Calculated properties

Compound & Symmetry & System & Theory & Remark & Result & experimental value \\
\hline
NiCl3 & R-3c, no. 167 & - & HSE06 & - & largest local magnetic moment (spin contribution) 1.220 μB & - \\
InGa2Al3Sb6 & R3, no. 146 & - & PET-MAD-S 1.6+D3(BJ) (machine-learned potential) & - & incompressibility 50 GPa & - \\
NiAl3 & Pmmm, no. 47 & -1.6% biaxial strain in the (001) plane & SCAN & doubtful: it relaxed to a cell whose proportions differ from the given one's by over 8% & computed bandgap energy 0.00 eV & unstrained NiAl3 (Pnma): band gap = 0 eV (metallic, no gap) \\
SbF3 & Ama2, no. 40 & - & HLE17 & - & median photon energy of the optical transitions 8.466 eV & - \\
CaCoNiSi2 & I-4m2, no. 119 & on the lattice of CaCoNiGe2 & HSE06 & - & magnetic moment 0.24 Bohr magnetons per atom & - \\
Rb2MnF5 & P4/mmm, no. 123 & on the lattice of Cs2MnF5 & PBEsol & - & avg. NN distance rNN 2.209 Å; mean distance d_avg of the 10 nearest atoms from the Rb site 3.110 Å & - \\
CrInTe4 & P2/m & - & MACE-MPA-0 (machine-learned potential) & - & ΔHf -0.21 eV/atom & - \\
La2Y3LuO9 & P3m1, no. 156 & - & SevenNet-0 (machine-learned potential) & - & atomic volume 14.6 Å³ per atom & - \\